Q: What does PBEsol give for the point defect Hf_Ta⁰ (site 1 of 3) in Hf2 N6 Ta3 Zr1 (P3m1) (48-atom cell)?
A: The density of states within about 0.4 eV of the Fermi level is 0.296 states/eV per atom.